| compound | symmetry | case | method | result |
|---|---|---|---|---|
| Mg3AlGaSe6 | #160 | - | PET-OMAD-S+D3(BJ) (machine-learned potential) | lowest optical phonon at the zone centre (negative if imaginary) 15.84 cm⁻¹ |
| RaSrBr4 | #166 | biaxially strained by +3% in the (0001) plane | r2SCAN meta-GGA | lowest optical phonon at the zone centre (negative if imaginary) 39.59 cm⁻¹; mean electronic relative permittivity 3.014; long-wavelength refractive index (mean over directions) 1.736; birefringence (extraordinary less ordinary index) -0.004 |
| BaSr2CaPd | #123 | - | DFT (PBEsol) | lowest optical phonon at the zone centre (negative if imaginary) 36.45 cm⁻¹; resistivity from phonons at 300 K (in the basal plane) 37.39 μΩ cm; resistivity from phonons at 300 K (along c) 26.37 μΩ cm; electron-phonon coupling constant λ 0.177; electrons' mean free path at 300 K 9.762 nm |
| Mg2Pd | #139 | - | DFT (PBEsol) | lowest optical phonon at the zone centre (negative if imaginary) 170.7 cm⁻¹; resistivity from phonons at 300 K (in the basal plane) 5.099 μΩ cm; resistivity from phonons at 300 K (along c) 5.896 μΩ cm; electron-phonon coupling constant λ 0.228; electrons' mean free path at 300 K 20.05 nm |
| Cu2Ge | #225 | - | r2SCAN meta-GGA | lowest optical phonon at the zone centre (negative if imaginary) 143.4 cm⁻¹ |
| K2TiH6 | #189 | at the lattice parameters of K2HfH6 | r2SCAN meta-GGA | lowest optical phonon at the zone centre (negative if imaginary) 74.89 cm⁻¹; mean electronic relative permittivity 4.009; long-wavelength refractive index (mean over directions) 2.002; birefringence (extraordinary less ordinary index) 0.448 |
| In5GaP5As | #156 | (11-20) plane strained biaxially by +2%, remaining dimensions unchanged | GFN1-xTB (tight binding) | lowest optical phonon at the zone centre (negative if imaginary) 27.89 cm⁻¹ |
| Cd3Hg2Se5 | #119 | - | DFT (PBEsol) | lowest optical phonon at the zone centre (negative if imaginary) 20.95 cm⁻¹ |
| Rb3AuBr2 | Immm | - | PET-OMAD-S (machine-learned potential) | lowest optical phonon at the zone centre (negative if imaginary) 34.66 cm⁻¹ |
| RbCuTe | #187 | - | r2SCAN meta-GGA | lowest optical phonon at the zone centre (negative if imaginary) 73.30 cm⁻¹; mean lattice thermal conductivity at 300 K 2.691 W/(m K); lattice thermal conductivity across the c axis at 300 K 3.307 W/(m K); lattice thermal conductivity along the c axis at 300 K 1.459 W/(m K); mean lattice thermal conductivity at 300 K with a single isotope of each element 2.727 W/(m K) |
| Nb4CSb2P | #164 | - | PET-OMat-S (machine-learned potential) | lowest optical phonon at the zone centre (negative if imaginary) 80.15 cm⁻¹ |
| Nb2Co | I4/mcm | +3% biaxial strain in the (110) plane | HSE06 hybrid DFT | lowest optical phonon at the zone centre (negative if imaginary) 127.2 cm⁻¹ |
| TeSe2 | C2 | - | HSE06+D3 | lowest optical phonon at the zone centre (negative if imaginary) 95.36 cm⁻¹ |
| CdZn4SeTe4 | R3m | +1.2% biaxial strain in the (10-10) plane | PET-MAD-S 1.6 (machine-learned potential) | lowest optical phonon at the zone centre (negative if imaginary) 27.56 cm⁻¹ |
| normal spinel Zn2SnO4 | #227 | at the lattice parameters of Zn2PbO4 | r2SCAN meta-GGA | lowest optical phonon at the zone centre (negative if imaginary) 102.2 cm⁻¹ |
| NaTlS | P4/nmm | - | vdW-DF2 | lowest optical phonon at the zone centre (negative if imaginary) 42.14 cm⁻¹ |
| MgCdSe2 | P-4m2 | +0.75% biaxial strain in the (100) plane | r2SCAN meta-GGA | lowest optical phonon at the zone centre (negative if imaginary) 40.82 cm⁻¹; mean electronic relative permittivity 5.208; long-wavelength refractive index (mean over directions) 2.282 |
| CaLaPdCu | #38 | - | MACE-MPA-0 (machine-learned potential) | lowest optical phonon at the zone centre (negative if imaginary) 77.81 cm⁻¹ |
| Ta2AlCo5 | #21 | - | MACE-MPA-0 (machine-learned potential) | lowest optical phonon at the zone centre (negative if imaginary) 73.33 cm⁻¹ |
| YRhCuZn | #216 | - | SevenNet-0 (machine-learned potential) | lowest optical phonon at the zone centre (negative if imaginary) 83.83 cm⁻¹ |
| Ge5Si | #44 | - | r2SCAN meta-GGA | lowest optical phonon at the zone centre (negative if imaginary) 86.20 cm⁻¹; mean lattice thermal conductivity at 300 K 46.84 W/(m K); mean lattice thermal conductivity at 300 K with a single isotope of each element 53.37 W/(m K) |
| Zr2MoAu | #225 | - | HSE06 hybrid DFT | lowest optical phonon at the zone centre (negative if imaginary) 127.3 cm⁻¹ |
| SnSTe | P63mc | - | rVV10 | lowest optical phonon at the zone centre (negative if imaginary) 25.05 cm⁻¹ |
| Ba3B2Sn3O12 | #189 | - | r2SCAN meta-GGA | lowest optical phonon at the zone centre (negative if imaginary) 60.02 cm⁻¹; mean electronic relative permittivity 3.562; long-wavelength refractive index (mean over directions) 1.887; birefringence (extraordinary less ordinary index) -0.013 |